First-principles data

| Crystal | Symmetry | observed | Functional | Result |
|---|---|---|---|---|
| Mg₄InGa₇Te₁₆ | P4̄ | - | DFT (r2SCAN) | calculated density 4.92 g/cm3; energy above the convex hull of competing phases 1 meV per atom; crystal binding energy relative to isolated atoms 2.94 eV/atom |
| TlNi₂GeO₃(AsO₄) | R3̄ | - | r2SCAN+U+rVV10 | calculated density 6.27 g/cm3 |
| MnFe₄As₄ | I4/m | - | DFT (r2SCAN) | calculated density 7.19 g/cm3; energy above the convex hull of competing phases 49 meV per atom; crystal binding energy relative to isolated atoms 3.83 eV/atom; DOS at E_F 0.46 per eV per atom |
| MgTi₄C₃N₂ | P3m1 | - | DFT (r2SCAN) | calculated density 4.45 g/cm3; energy above the convex hull of competing phases 109 meV per atom; crystal binding energy relative to isolated atoms 6.41 eV/atom; DOS at E_F 0.17 per eV per atom |
| Sr₂Th₃Hf₅N₁₀ | C2/m | - | DFT (r2SCAN) | calculated density 11.21 g/cm3; crystal binding energy relative to isolated atoms 6.76 eV/atom; DOS at E_F 0.27 per eV per atom |
| InPaO₄ | I4₁/a | - | DFT (r2SCAN) | calculated density 8.84 g/cm3; energy above the convex hull of competing phases 12 meV per atom; crystal binding energy relative to isolated atoms 6.36 eV/atom |
| Ni₇PdAl₂ | P4/m | - | DFT (r2SCAN) | calculated density 8.33 g/cm3; energy above the convex hull of competing phases 66 meV per atom; crystal binding energy relative to isolated atoms 4.70 eV/atom; DOS at E_F 0.78 per eV per atom |
| FeCoB | Ima2 | - | DFT (r2SCAN) | calculated density 7.85 g/cm3; energy above the convex hull of competing phases 22 meV per atom; crystal binding energy relative to isolated atoms 5.43 eV/atom; DOS at E_F 0.49 per eV per atom |
| zircon-type YAsO4 | I41/amd | density 4.85 g/cm³ (chernovite (zircon type)) | DFT (r2SCAN) | calculated density 4.81 g/cm3; energy above the convex hull of competing phases -188 meV per atom; crystal binding energy relative to isolated atoms 5.65 eV/atom |
| BaSc₄Zr₂GeC₄ | P2₁/m | - | DFT (r2SCAN) | calculated density 4.17 g/cm3; energy above the convex hull of competing phases 68 meV per atom; crystal binding energy relative to isolated atoms 6.05 eV/atom; DOS at E_F 0.28 per eV per atom |
| KSrCa₃Co₈GaGe₇ | P4/nmm | - | r2SCAN+rVV10 | calculated density 5.54 g/cm3; energy above the convex hull of competing phases 72 meV per atom; crystal binding energy relative to isolated atoms 4.17 eV/atom; DOS at E_F 0.37 per eV per atom |
| Zn₂NiAl₄Ge₄S₁₂ | I4̄2m | - | r2SCAN+rVV10 | calculated density 3.09 g/cm3; crystal binding energy relative to isolated atoms 3.99 eV/atom |
| Sr4MgSiTe2Se | P63/mmc | - | r2SCAN+rVV10 | calculated density 4.24 g/cm3; crystal binding energy relative to isolated atoms 4.02 eV/atom |
| Ti₄V₂Ga₂Ge₄C₃ | Cmc2₁ | - | DFT (r2SCAN) | calculated density 6.04 g/cm3; energy above the convex hull of competing phases 53 meV per atom; crystal binding energy relative to isolated atoms 5.39 eV/atom; DOS at E_F 0.30 per eV per atom |
| Cs₂Zr₁₁Al₃Sb₂ | I4/mmm | - | DFT (r2SCAN) | calculated density 4.99 g/cm3; crystal binding energy relative to isolated atoms 4.81 eV/atom; DOS at E_F 0.791 per eV per atom |
| CuZn₃₂Se₃₂ | R3m | - | DFT (r2SCAN) | calculated density 5.27 g/cm3; energy above the convex hull of competing phases 44 meV per atom; crystal binding energy relative to isolated atoms 2.82 eV/atom; DOS at E_F 0.06 per eV per atom |
| LiCuMgSiSe₄ | I4̄ | - | r2SCAN+rVV10 | calculated density 4.09 g/cm3; energy above the convex hull of competing phases 22 meV per atom; crystal binding energy relative to isolated atoms 3.77 eV/atom |
| Hg₂SnSe₄ | I4̄ | density 7.03 g/cm³ (thiogallate (defect chalcopyrite), directly measured density) | r2SCAN+rVV10 | calculated density 7.04 g/cm3; energy above the convex hull of competing phases 12 meV per atom; crystal binding energy relative to isolated atoms 2.55 eV/atom |
| Ba₃Nd₂Ag₂O₅Te₂ | Cmc2₁ | - | DFT (r2SCAN) | calculated density 6.55 g/cm3; energy above the convex hull of competing phases 48 meV per atom |
| Ba₂₃Pt₁₁Au₂O₃₆ | Pm | - | DFT (r2SCAN) | calculated density 8.15 g/cm3; energy above the convex hull of competing phases 53 meV per atom; crystal binding energy relative to isolated atoms 5.11 eV/atom; DOS at E_F 0.12 per eV per atom |
| HgBe₄Te₅ | C2 | - | DFT (r2SCAN) | calculated density 5.86 g/cm3; energy above the convex hull of competing phases 29 meV per atom; crystal binding energy relative to isolated atoms 3.08 eV/atom |
| ordered Mg₀.₆Zn₀.₄O | C2/m | - | DFT (r2SCAN) | calculated density 4.98 g/cm3; energy above the convex hull of competing phases 38 meV per atom; crystal binding energy relative to isolated atoms 4.63 eV/atom |
| CdTe₂ | Pnnm | - | r2SCAN+rVV10 | calculated density 6.41 g/cm3; energy above the convex hull of competing phases 82 meV per atom; crystal binding energy relative to isolated atoms 2.37 eV/atom |
| TaAs | I41md | - | DFT (r2SCAN) | calculated density 12.25 g/cm3; crystal binding energy relative to isolated atoms 6.05 eV/atom; DOS at E_F 0.045 per eV per atom |